DFT results

formula  system  method  remark  quadrupole coupling C_Q of ¹⁷O [MHz]
amorphous InGaZnO₄ quenched at 270 K/ps  O atom (bonded to 4 In; 3.60 Å from the defect) at interstitial H (charge +1; as a hydroxyl; nearest metals Zn at 2.4 Å, In at 2.6 Å, Ga at 2.6 Å, In at 2.8 Å and In at 2.9 Å)  LAK on r²SCAN geometries  such values missed their lab check; a learned potential made the glass  -3.53